crystal	symmetry	case	functional	E_form [eV/atom]
Ba2 Ge3 Zn1	P6/mmm	-	DFT-r2SCAN	-0.60
Co5 Li4 O10	R-3m	-	r²SCAN+U	-1.55
B1 F3 O3 Sc2	P321	-	DFT-HSE06	-3.62
Bi1 Ca1 Sb1 Zn2	P3m1	-	HSE06+D3	-0.46
Ba2 In1 Te5 Y1	Cmc2_1	-	r²SCAN+rVV10	-1.57
Nb1 O4 V1	I4_1md	-	DFT-r2SCAN	-2.82
Cs4 Ni1 O5	P-1	-	r²SCAN+U	-1.18
Al2 Fe1 Ru4 Ti1	I4_1/amd	-	DFT-r2SCAN	-0.63
Zn3MoN4	Pmn21	-	DFT-PBE	-0.19
FeIBr	Cm	-	r²SCAN+U	-0.61
Be2 Si1	Fm-3m	-	DFT-r2SCAN	0.25
Nd(OH)3·H2O	Pnma	-	DFT-PBEsol	-1.69
Mn2TaO6	P42/mnm	-	DFT-PBE	-2.11
LaMnSiSb	I4/mmm	-	DFT-r2SCAN	-0.69
Ag1 La1 S1	P4/nmm	-	DFT-r2SCAN	-1.43
Pt1 Ti1	Cmcm	spin-paired calculation	DFT-r2SCAN	-1.00